According to r²SCAN, hexagonal Bi3Au3Ba(0001) surface (P63/m) has a surface energy σ of 0.35 J m⁻².

At the r²SCAN level, monoclinic In3Rh4Nd2(110) surface (C2/m) (remark: perhaps lowered by a distortion) shows a surface energy σ of 1.02 J m⁻².

At the GGA-PBEsol level, cubic Cr3Ta3N(331) surface (Fd-3m) (spin polarisation off) shows a surface energy σ of 3.29 J m⁻².

At the r2SCAN+rVV10 level, the (101) surface of Ga2SiTe (I-42d) shows a surface energy σ of 0.85 J m⁻².

At the r²SCAN level, cubic Bi12YO20(211) surface (I23) shows a surface energy σ of 0.41 J m⁻².

At the r²SCAN level, cubic CoSbS(211) surface (P213) (spin polarisation off) (remark: may be polar) shows a surface energy σ of 1.23 J m⁻².

At the r2SCAN+rVV10 level, trigonal SnLiSbSe3(11-20) surface (P3m1) shows a surface energy σ of 0.44 J m⁻².

According to r²SCAN, the (121) surface of CaPd5P2 (Immm) has a surface energy σ of 1.08 J m⁻².

At the r2SCAN+rVV10 level, stannite SnCdCu2S4(001) surface (I-42m) (remark: may be polar) shows a surface energy σ of 1.19 J m⁻².

At the r²SCAN level, the (001) surface of Cu2Al2Te3S (C2) shows a surface energy σ of 0.43 J m⁻².

At the r2SCAN+rVV10 level, orthorhombic Al9Ni2Mg3(010) surface (Immm) (spin polarisation off) (remark: perhaps lowered by a distortion) shows a surface energy σ of 1.15 J m⁻².

At the GGA-PBEsol level, triclinic Hf11N12(21-1) surface (P-1) shows a surface energy σ of 1.68 J m⁻².

According to r²SCAN, hexagonal Bi2RuZr6(11-21) surface (P-62m) has a surface energy σ of 1.41 J m⁻².

According to GGA-PBEsol, hexagonal TaB2(10-11) surface has a surface energy σ of 1.86 J m⁻².

At the r²SCAN level, orthorhombic Ir3Lu2B6(110) surface (Cmmm) shows a surface energy σ of 2.09 J m⁻².

At the r²SCAN level, tetragonal AlGaAg2Te4(101) surface (I-4) shows a surface energy σ of 0.30 J m⁻².